Computed values

PBE gives In substituting for Zn (6-fold site) in Zn2Sn3O8 in P63mc (1 in 4) a substitution energy of 0.09 eV.
PBE+D3(BJ) gives BiSbSe3 in R3m a lattice constant a of 4.087 Å and a lattice constant c of 28.36 Å.
PBEsol predicts that As substituting for S (As_{S}) (next to 1 Be and 3 Zn) in Mg2BeZn2S5 (magnesium beryllium zinc sulfide) in R3m (on 1 of 20 sublattice sites) (remark: doubtful: the moment doesn't fit the electron count, so bands are partly filled on this k-mesh) has a net spin moment of the cell of 0.556 μB and a largest spin moment on one atom of 0.096 μB.
revPBE predicts that ordered Hf0.25Zr0.75O2 in P1 (remark: doubtful: it includes the strain energy of another functional's geometry) has an energy of formation of -3.47 eV per atom.